Simulation summary

ωB97M-V//ωB97X-D3(BJ) gives the gas-phase dissociation Ta(iPr)F4⁻ → Ta(iPr)F3 + F⁻ (remark: not checked against measurements) a 0 K dissociation energy of 3.69 eV.

r²SCAN on r²SCAN+rVV10 geometries predicts that a surface Ru atom (bonded to 9 Ru, and to S of the adsorbate; level with the adsorbate-free surface's top heavy atom; one of 2 alike) beside intact adsorbed PhSH on bare Ru(0001) (coverage 0.99 per nm²) (remark: at best metastable, as a reacted form is lower) has a ground-state partial charge on Ru from Bader analysis of 0.02 e and a QTAIM charge of Ru in the presence of the core hole, including the hole's charge of -0.26 e.

r²SCAN with HSE06 band edges gives a Mo-for-Si substitution (Mo_Si) in hafnon (HfSiO₄) (Δμi = 0 for all elements, relative to the elemental phases) (remark: not checked against measurements) a defect formation energy with EF halfway between the VBM and CBM of 5.62 eV and a preferred defect charge q with the electron chemical potential at mid-gap of 1 e.

HSE06 on r²SCAN geometries gives an O atom (bonded to 1 In, 1 Ga and 2 Zn at 1.87 to 2.29 Å) in low-density a-InGaZnO₄ (ρ = 5.24 g/cm³) (defect-free quenched configuration #1) (remark: such values missed their lab check; a learned potential made the glass) a C_Q(¹⁷O) of 2.07 MHz.

RPBE gives Pt(111) under 1.5% of biaxial compression a vacuum work function of 5.57 eV.

HSE06 predicts that an N vacancy near the interface of Si3N4 on Si(001) (4.3 Å into the amorphous Si3N4 from interface 2, at a site bonded to 3 Si) (remark: one site in one model; one charge is only metastable; this method missed its lab check) has a (0/-1) charge transition level above the Si VBM of 1.43 eV, a (0/-1) charge transition level below the CBM of Si of -0.30 eV, a 0/-1 trap level above the valence band edge of amorphous Si₃N₄ of 2.96 eV and an EC − Et (0/-1, a-Si₃N₄) of 1.49 eV.

harmonic transition-state theory on RPBE//rev-vdW-DF2 predicts that the reaction Ir(MeCp)(chd)* → Ir(cyclo[C(CH2)CHCHCHCH])(chd)* + H* on Ir(111) precovered with 7.4 O per nm² (1.61 nm² cell, chd: 1,3-cyclohexadiene) (remark: the barrier may be too high, as the path starts above the reactants' lowest state; any barrier to entering the layer is left out; may be too fast, as any rise to the separated fragments isn't counted) has a log10 γ (reaction probability per gas-phase collision with the surface, no blocking by the layer, 300 °C) of -20.2.

HSE06 predicts that a freestanding buckled arsenene monolayer with one adsorbed O atom (remark: depends on the cell's size; not checked against measurements) has a formation enthalpy of the neutral defect with respect to O₂(g) of -1.04 eV.

r²SCAN + T-matrix and Boltzmann transport predicts that a Cd-for-Al substitution (Cd_Al) in sapphire (Al₂O₃) (defect charge -1, concentration 1e20 cm⁻³, carrier-phonon scattering not included) (remark: this method missed its lab check on dopants that give free carriers; the defect's scattering is probably a little low) has an average inverse relaxation time for phonon-defect scattering at 2 THz of 1.9 ns⁻¹, an average inverse relaxation time for phonon-defect scattering at 3 THz of 54 ns⁻¹, an average inverse relaxation time for phonon-defect scattering at 4 THz of 240 ns⁻¹, an average inverse relaxation time for phonon-defect scattering at 6 THz of 92 ns⁻¹, an average inverse relaxation time for phonon-defect scattering at 8 THz of 100 ns⁻¹ and an average inverse relaxation time for phonon-defect scattering at 12 THz of 160 ns⁻¹.

HSE06 on r²SCAN geometries predicts that an In atom (bonded to 6 O; 3.96 Å from the defect) at interstitial H (charge +1; as a hydroxyl; nearest metals Zn at 2.2 Å, In at 2.6 Å, In at 2.7 Å, In at 2.8 Å and In at 2.9 Å) in a-In–Ga–Zn–O with cation ratio In:Ga:Zn = 10:1:1 (remark: such values missed their lab check, which had only other elements; a learned potential made the glass) has an indium-115 quadrupolar coupling C_Q of 82 MHz.

HSE06 + transition-state theory with r²SCAN prefactors predicts that O-site vacancy in amorphous quaternary In–Ga–Zn–O, In:Ga:Zn = 1:3:2 (structure 7, 168 atoms per cell) (remark: a learned potential made the glass; not checked against measurements) has a log₁₀(D / cm² s⁻¹) at 100 °C for EF = E_CBM, including trapping at q = 0 of -32.1, a log₁₀(D / cm² s⁻¹) at 200 °C for EF = E_CBM, including trapping at q = 0 of -25.4, a log₁₀(D / cm² s⁻¹) at 300 °C for EF = E_CBM, including trapping at q = 0 of -21.0 and a log₁₀(D / cm² s⁻¹) at 400 °C for EF = E_CBM, including trapping at q = 0 of -17.9.

HSE06-D3(BJ)//r²SCAN+rVV10 gives the reaction Si-H* + CoCp2 → Si-Co(C5H5)* + CpH (ligand exchange on a hydrogen-ended surface) on Si(100)-(2×1)-H with singly H-terminated dimer atoms (1.18 nm² supercell) (remark: not checked against measurements; its electronic state is in doubt) a reaction energy ΔE, separated reactants → separated products of 0.48 eV and a desorption energy of the gaseous product of 0.20 eV.

HSE06 gives Mg at an interstitial site (Mgᵢ) in cubic AlAs (Δμi = 0 for all elements, relative to the elemental phases) (remark: a lower state may be missing; the guest may have taken a host atom's site; not checked against measurements) a defect formation energy ΔHD,q (q = 0, EF = EV) of 2.56 eV.

transition-state theory on HSE06-D3(BJ)//r²SCAN+rVV10 gives the reaction AcOH → OAc* + H* (by O-H scission; AcOH = acetic acid) on hydroxylated monoclinic ZrO₂ (1̄11) surface with a bridging OH density of 4.5 nm⁻² (1.33 nm² surface unit cell, gas-phase pressure of 10 Pa) (remark: r2SCAN+rVV10 missed its lab check on sticking probabilities; includes a rearrangement of the surface; no saddle was found; the product can fall back, so it assumes a further step that takes 1 s; with estimated vibrations) a log10 of the site-normalised net rate (s⁻¹) at 150 °C, parallel reactions not considered of 4.3, a log10 of the site-normalised net rate (s⁻¹) at 250 °C, parallel reactions not considered of 1.4, a log10 of the site-normalised net rate (s⁻¹) at 350 °C, parallel reactions not considered of -0.8 and a log10 of the site-normalised net rate (s⁻¹) at 450 °C, parallel reactions not considered of -2.4.

LDA gives Y-doped wurtzite GaN with Y on 16.7% of cation sites ((0001) film, εxx = εyy = -2%, single SQS cell (Ga₄₀Y₈N₄₈)) (remark: not checked against measurements) a low-frequency dielectric constant for E ⊥ c, clamped cell of 10.55 and a static dielectric constant along c at fixed strain of 12.13.

optB88-vdW//r²SCAN+rVV10 predicts that the reaction MoCl5 → MoCl4* + Cl* at a full inhibitor layer of pyrrole (bound by pyrrole → C4H4N* + ½ H2; 4.7 per nm²), less one molecule per cell, on bare W(110) (1.48 nm² cell) (remark: not checked against measurements) has a final-state energy with products adsorbed, relative to reactants at infinite separation of -1.95 eV.

optB88-vdW//r²SCAN+rVV10 predicts that the reaction MoCl5 → MoCl4* + Cl* at a full inhibitor layer of aniline (bound by aniline → C6H6N* + ½ H2; 3.4 per nm²), less one molecule per cell, on bare WC(0001), ending in W (surface cell area 0.88 nm²) (remark: not checked against measurements; from a constrained structure, not a true saddle; the true top may be higher) has an ETS relative to the separated reactants of -3.23 eV and a surface reaction barrier starting from the adsorbed state of 0.36 eV.

PBE0-D3(BJ) gives the gas-phase reaction InH2(NMe2) → InH + HNMe2 (remark: not checked against measurements) a heat of reaction at 298 K (ΔH, negative if exothermic) of 23.0 kJ mol⁻¹ and a reaction entropy change at 298 K, 1 bar of 141 J/(mol K).

PBE0-D3(BJ)//ωB97X-D3(BJ) predicts that the gas-phase dissociative electron attachment e⁻ + GaFI → GaF + I⁻ (remark: not checked against measurements) has a thermodynamic threshold (T = 0 K) of -2.08 eV.

PBE0-D3(BJ)//ωB97X-D3(BJ) gives gaseous SiF3(NiPr2) (name: (diisopropylamino)trifluorosilane) (remark: not checked against measurements) a VIE of 8.81 eV and an adiabatic ionization energy of 8.32 eV.

ωB97M-V//ωB97X-D3(BJ) predicts that the gas-phase dissociation SiMe3(nBu) → SiMe3 + nBu (remark: not checked against measurements) has a bond dissociation energy at 0 K of 3.89 eV.

r²SCAN+rVV10 gives the reaction N2H4 → NH2* + NH2* (dissociative adsorption) on unpassivated Mo(110) surface (1.12 nm² supercell) (remark: not checked against measurements) an adsorption energy before reaction (negative if bound) of -1.89 eV, an E(product) − E(separated reactants) of -4.61 eV and a reaction energy at the most stable site found, from separated reactants to product of -4.68 eV.

HSE06 gives a carbon–silicon divacancy (V_C–V_Si) in β-SiC (3C polytype, charge -1, spin 1/2, about Cs symmetry, nucleus: C with 4 Si at 1.88 to 1.91 Å, 2.94 Å from the atom with the most spin) an isotropic ¹³C hyperfine coupling constant of 15.4 MHz, a dipolar part of the ¹³C hyperfine interaction, (A∥ − A_iso)/2 of 3.36 MHz, a Voronoi spin population of the atom of 0.031 electrons, an atomic s spin population ρs (PAW sphere) of 0.003 electrons and a PAW-sphere p spin population of the atom of 0.017 electrons.

r²SCAN + Boltzmann transport with a constant relaxation time predicts that Re₂C (space group P6₃/mmc, no. 194) (at the r2SCAN equilibrium geometry) (remark: this method missed its lab check on Hall coefficients for a constant mean free path; so anisotropic that a polycrystal's value can lie far from the mean) has an ordinary Hall effect (OHE) coefficient in a weak a-axis magnetic field at 295 K (negative for electrons) of 0.828 ×10⁻¹⁰ m³/C, a 295 K low-field ordinary Hall coefficient (B along c, electrons negative, holes positive) of -2.07 ×10⁻¹⁰ m³/C and an ordinary RH at 295 K (low-field limit, directional average, negative if electron-like) of -0.138 ×10⁻¹⁰ m³/C.

RPBE//rev-vdW-DF2 predicts that formation of cyclo[C(C)CCHCHCH]* and H* from cyclo[C(C)CHCHCHCH]* on the Rh(111) facet (remark: not checked against measurements) has a ΔrE for separately adsorbed species of 0.45 eV.

ωB97X-D3(BJ) gives gaseous NFCl (name: chlorofluoronitrogen) a harmonic normal-mode frequency no. 1 of 3 counted from the lowest of 441 cm^-1, a harmonic normal-mode frequency no. 2 of 3 counted from the lowest of 778 cm^-1 and a harmonic normal-mode frequency no. 3 of 3 counted from the lowest of 1026 cm^-1.

RPBE on rescaled rev-vdW-DF2 geometries predicts that W in place of one Si atom in the top plane of the Si-terminated C49-TiSi2(021) surface (axes a < c < b) (remark: the same calculation in rev-vdW-DF2 missed its lab check on pure metals; the real surface would probably be partly covered by its own adatoms; metastable, as the impurity lies lower away from the site) has a formation energy of substitutional W on the Si site (referenced to the elemental solids) of 2.58 eV and a segregation energy relative to the equivalent site 5.4 Å below the surface (negative if this site is favored) of 0.74 eV.

r²SCAN on r²SCAN+rVV10 geometries predicts that an O atom (in O3Ru; bonded to Ru, and to Ti of the surface; one of 3 alike) of the adsorbed product of the step RuO4 → RuO3* + O* on bare TiN(100) (coverage 0.86 per nm²) (remark: may be in another magnetic state; the product may have lower forms) has a ground-state partial charge on O from Bader analysis of -0.97 e, a QTAIM charge of O in the presence of the core hole, including the hole's charge of -0.68 e, a gain in QTAIM electron population of the adsorbate due to the core hole (exaggerates the charge transfer) of 0.83 and a max–min spread in initial-state O 1s chemical shifts among like atoms of 0.10 eV.

r²SCAN+rVV10 predicts that one Ti atom on free-standing monolayer h-BN with a 21.8° tilt boundary of pentagons and heptagons, with N-N bonds (where it lands from above, in a periodic sheet of 96 atoms) (remark: the cell has a second, opposite boundary) has a HOMO energy relative to the vacuum level on the atom's side of -3.20 eV and a bottom empty electronic level, measured from the vacuum level on the side where the atom sits of -2.34 eV.

r²SCAN+rVV10 + harmonic transition-state theory on rescaled r²SCAN geometries and vibrations predicts that B diffusing interstitially in Al (space group Fm3̄m, no. 225) (remark: the same calculation in r2SCAN missed its lab check on diffusivities) has a log₁₀ D (D in m²/s) at 100 °C of -19.8, a log₁₀ D (D in m²/s) at 400 °C of -13.5, a log₁₀ D (D in m²/s) at 800 °C of -10.5, a diffusion Ea (local Arrhenius slope, 400 °C) of 1.06 eV and a base-10 logarithm of the Arrhenius prefactor for diffusion in m²/s at 400 °C of -5.6.

r²SCAN+rVV10 predicts that the reaction Ge (adatom) + Sb (top layer) → Ge (top layer) + Sb (adatom) (incorporation of an adatom) on clean Sb-terminated Si(001)-(2×1) (2.36 nm² supercell) has a bond length averaged over the Ge adatom's bonds to the host lattice of 2.67 Å.

PBE0-D3(BJ)//ωB97X-D3(BJ) predicts that the gas-phase ion-pair formation e⁻ + MoO2(NMe2) → MoO(NMe2)⁺ + O⁻ + e⁻ (remark: not checked against measurements) has a thermodynamic threshold (T = 0 K) of 12.26 eV.